Simulation summary

When Pd8AgAl2 (space group Immm) is calculated with r²SCAN, the R(450 nm) is 57 %, the R(550 nm) is 61 %, the R(633 nm) is 62 % and the R(650 nm) is 62 %.

We ran r²SCAN on tetragonal Mn$_3$V$_2$ (space group I4/mmm) and found that its E$_{form}$ is -0.19 eV/atom.

When RaLaFeO4 (space group I4mm) is calculated with r2SCAN+U, the Fe-projected spin moment magnitude from a calculation with spin-orbit coupling is 3.78 Bohr magnetons.

When rhombohedral CuNi$_2$La (space group R$\bar{3}$m) is calculated with r²SCAN, the ε″ (interband, 0.5 eV) is 33, the ε″ (interband, 0.75 eV) is 39, the ε″ (interband, 1 eV) is 21, the ε″ (interband, 1.25 eV) is 28, the ε″ (interband, 1.5 eV) is 22 and the ε″ (interband, 2 eV) is 17.